DFT results

Compound, Case, Method, Remark, Result
"•N≡Ga3 dangling bond with an added H, near the interface of HfO₂ on GaN(0001)", "1.3 Å inside GaN from interface 2, HfO₂/GaN on the (000-1) N face", HISS, one site in one model; a lower structure may be missing; not checked against measurements, "energy released on binding a free H atom, with the defect in charge state 0 both before and after 4.72 eV; binding energy with respect to free atomic hydrogen for a mid-gap Fermi level in GaN (positive means favourable) 4.62 eV; energy gain on capture of a neutral H atom from vacuum (Fermi level at the GaN conduction-band minimum, positive if exothermic) 2.59 eV"
O vacancy plus H close to the interface between monoclinic-phase HfO₂(001) and amorphous SiO₂, 0.6 Å into the a-SiO₂ from interface 1, hybrid DFT (HSE06), one site in one model; the passivant doesn't stay bonded at the defect; not checked against measurements, "energy released on binding a free H atom, with the defect in charge state +2 both before and after 0.48 eV"
N_O-H complex near the a-Al₂O₃/a-InGaZnO₄ interface, 6.5 Å into the a-InGaZnO₄ from interface 1, DFT (r2SCAN), one site in one model; the passivant doesn't stay bonded at the defect; not checked against measurements, "energy released on binding a free H atom, with the defect in charge state 0 both before and after 4.21 eV; energy released on binding a free H atom, with the Fermi level at the conduction-band minimum of amorphous InGaZnO₄ 3.37 eV"
P on Si's site with added H near the interface of HfO2/SiO2 on Si0.75Ge0.25(001) strained to Si, "2.1 Å into the Si0.75Ge0.25 from interface 1, the upper (001) face of Si0.75Ge0.25 against SiO2", hybrid DFT (HSE06), one site in one model; includes a wider rearrangement of the stack; not checked against measurements, "energy released on binding a free H atom, with the defect in charge state 0 both before and after 3.00 eV; binding energy relative to an isolated H atom (positive if bound) with the Fermi level at the valence band maximum of Si₀.₇₅Ge₀.₂₅ 2.47 eV; binding energy with respect to free atomic hydrogen for a mid-gap Fermi level in Si₀.₇₅Ge₀.₂₅ (positive means favourable) 2.92 eV; energy gain on capture of a neutral H atom from vacuum (Fermi level at the Si₀.₇₅Ge₀.₂₅ conduction-band minimum, positive if exothermic) 3.00 eV"
near-interface Ge DB (three Ge back bonds) with extra H in GeO₂/Ge(001), "z = 1.5 Å into Ge, with z = 0 at interface 2", hybrid DFT (HSE06), one site in one model; a lower structure may be missing; not checked against measurements, "energy released on binding a free H atom, with the defect in charge state 0 both before and after 3.08 eV; H binding energy with respect to the isolated atom, Fermi energy at the valence-band edge of Ge (positive if binding is favourable) 3.08 eV; dissociation energy to release a free H atom with the Fermi level at midgap of Ge (positive if bound) 2.77 eV; H detachment energy to a free atom (electron chemical potential at the Ge conduction band bottom, positive if bound) 2.43 eV"
N_O-H complex near the a-Al₂O₃/a-In₃GaZn₂O₈ interface, 6.9 Å into the a-In₃GaZn₂O₈ from interface 1, DFT (r2SCAN), one site in one model; includes a wider rearrangement of the stack; not checked against measurements, "energy released on binding a free H atom, with the defect in charge state +3 both before and after 3.28 eV; energy released on binding a free H atom, with the defect in charge state +1 both before and after 4.21 eV"
"P_C with added H near the interface of SiO₂ on the 4H polytype of SiC, (11-20) face", d = 2.1 Å into 4H-SiC from interface 1, HISS, one site in one model; its depth differs with its charge; not checked against measurements, "energy released on binding a free H atom, with the defect in charge state +1 both before and after 2.11 eV"
"•N≡Ga3 dangling bond with an added H, near the interface of Si₃N₄ on GaN(1-100)", 0.8 Å from interface 1 on the GaN side, HISS, one site in one model; a lower structure may be missing; not checked against measurements, "binding energy relative to an isolated H atom (positive if bound) with the Fermi level at the valence band maximum of GaN 3.56 eV; binding energy with respect to free atomic hydrogen for a mid-gap Fermi level in GaN (positive means favourable) 4.83 eV; energy gain on capture of a neutral H atom from vacuum (Fermi level at the GaN conduction-band minimum, positive if exothermic) 2.80 eV"
C on Ga's site with added H near the interface of Al2O3 on GaN(0001), "5.9 Å inside GaN from interface 1, Al₂O₃/GaN on the (0001) Ga face", DFT (r2SCAN), one site in one model; not checked against measurements, "energy released on binding a free H atom, with the defect in charge state 0 both before and after 3.44 eV; energy gain on capture of a neutral H atom from vacuum (Fermi level at the GaN conduction-band minimum, positive if exothermic) 3.25 eV"
C on O's site with added H near the interface of amorphous HfO2 on amorphous InGaZn4O7, 0.2 Å into the amorphous HfO2 from interface 1, DFT (r2SCAN), one site in one model; its depth differs with its charge; not checked against measurements, "energy released on binding a free H atom, with the defect in charge state -1 both before and after 3.80 eV"
O vacancy with added H near the interface of SiO₂ on the polar faces of GaN, "interface 1 between GaN (Ga face, (0001)) and amorphous SiO₂, 5.8 Å into the SiO₂", DFT (r2SCAN), one site in one model; the passivant doesn't stay bonded at the defect; the defect moves or rebonds away from this site; not checked against measurements, binding energy relative to an isolated H atom (positive if bound) with the Fermi level at the valence band maximum of GaN 4.38 eV; binding energy with respect to free atomic hydrogen for a mid-gap Fermi level in GaN (positive means favourable) 3.20 eV
an O vacancy with added H near the interface of amorphous HfO2 on amorphous Al2O3, 0.1 Å into the amorphous Al2O3 from interface 1, HISS, one site in one model; a lower structure may be missing; the passivant doesn't stay bonded at the defect; its depth differs with its charge; not checked against measurements, "detachment energy of hydrogen as a free atom when the Fermi level lies at the valence band edge of amorphous HfO₂ 6.19 eV; energy gain on capture of a free H atom (positive if bound), Fermi level at the centre of the a-HfO₂ gap 3.01 eV"
near-interface V_N–H complex for h-BN on single-layer MoS₂, 1.8 Å into the h-BN from interface 1, HSE06+D3(BJ), one site in one model; includes a wider rearrangement of the stack; its depth differs with its charge; not checked against measurements, "energy released on binding a free H atom, with the defect in charge state +1 both before and after 1.64 eV; Eb (>0 bound, free H atom reference) at midgap EF in ML MoS₂ 2.20 eV; H binding energy vs. the free atom, positive when bound, EF at the 1L-MoS₂ CBM 3.26 eV"